BaPtZn in P6_3/mmc by vdW-DF-cx (remark: doubtful: it includes the strain energy of another functional's geometry) => formation enthalpy -0.6 eV per atom
Tl2SnMg2Te4 in C2/m by MS1 => formation enthalpy -0.5 eV per atom
HfTi2Ag2NiAl3 in Amm2 by DFT-HSE06 => calculated Eg 0.0 eV
LaGaSe2 in Pmn21 by DFT-r2SCAN => min. optical phonon freq. at Γ (imag. as negative) 46.39 1/cm